Calculated properties

r2SCAN meta-GGA run on YPt2Al3 (space group P6/mmm), Ni substituting for Al, 1 in 18 finished: unit-cell edge length a = 5.347 Å, length of lattice vector c = 4.191 Å, doped-site bond distance d_avg, averaged over the 8 nearest neighbours = 2.576 Å, relative change in volume per atom = -0.913 %
r2SCAN meta-GGA run on Ni2AuIn2 (space group #156) finished: unit-cell edge length a = 4.309 Å, length of lattice vector c = 10.53 Å
r2SCAN meta-GGA run on HgSnBi2 (space group Fm-3m), Al substituting for Sn, 1 in 8 finished: unit-cell edge length a = 7.729 Å, doped-site bond distance d_avg, averaged over the 8 nearest neighbours = 2.957 Å, relative change in volume per atom = 0.211 %
r2SCAN meta-GGA run on Ba4Ge2O (space group #11) finished: unit-cell edge length a = 7.907 Å, unit cell dimension b = 7.436 Å, length of lattice vector c = 8.541 Å, cell angle beta (conventional cell) = 104.0 deg
HSE06+D3 run on LaH2Br (space group #12) finished: unit-cell edge length a = 6.964 Å, unit cell dimension b = 4.022 Å, length of lattice vector c = 10.94 Å, density = 4.898 g/cm3, mean NN distance = 2.523 Å, average distance from Br to its 7 nearest neighbors = 3.110 Å
r2SCAN meta-GGA run on IrAl3 (space group P42/mnm), Fe substituting for Ir, 1 in 8 finished: unit-cell edge length a = 6.483 Å, length of lattice vector c = 6.470 Å, doped-site bond distance d_avg, averaged over the 9 nearest neighbours = 2.440 Å, relative change in volume per atom = -0.815 %
r2SCAN meta-GGA run on HfNb2Mo8 (space group C2/m) finished: unit-cell edge length a = 16.36 Å, unit cell dimension b = 3.197 Å, length of lattice vector c = 7.160 Å, density = 10.41 g/cm3, mean NN distance = 2.730 Å, cell angle beta (conventional cell) = 105.3 deg
DFT (PBEsol) run on SrCuSi2 (space group #11) finished: unit-cell edge length a = 4.282 Å, unit cell dimension b = 4.008 Å, length of lattice vector c = 8.937 Å, density = 4.623 g/cm3, mean NN distance = 2.587 Å, average distance from Si to its 3 nearest neighbors = 2.410 Å